DFT results

Q: What does anisotropic Eliashberg theory in r2SCAN give for Al₂Si₂Y (space group P3̄m1, no. 164)?
A: The anisotropic Eliashberg Tc with the r2SCAN functional (incl. SOC correction, if any) is 0.0 K.